{"formula": "SiGe", "sg": "Pmma", "xc": "WC", "remark": "doubtful: it includes the strain energy of another functional's geometry", "energy relative to the P4322 order [meV/atom]": -0.043}